Calculated properties

At the HSE level, NbTiW4CN5 [Pm] shows a formation energy of -0.68 eV/atom.